Calculated properties

Compound  System  Method  Remark  Result
AbC CaB-stacked PtSSe on PtS2, with PtSSe ordered Se-Pt-S from the bottom  stacking listed bottom to top, anions in uppercase, layers strained to a common in-plane lattice constant  HSE06-D3(BJ) on r2SCAN+rVV10 geometries  not checked against measurements; sensitive to the layer spacing, which this method didn't relax  energy difference ΔE from the AbC AbC configuration 177.63 meV per unit cell
a parallel bilayer of CdI2-type CaBr2 midway between AbC AbC and AbC BcA stacking  sites lettered from the bottom, anions in capitals  rev-vdW-DF2  not checked against measurements; sensitive to the choice of valence shells  energy difference ΔE from the AbC AbC configuration 13.95 meV per unit cell; van der Waals gap (distance between facing atomic planes) 3.291 Å